{"formula": "In3Ga3As4Sb2", "sg": "Pmm2", "case": "Si substituting for Sb (next to 4 In), 1 in 4", "xc": "HSE06", "ΔE_sub [eV]": 1.11}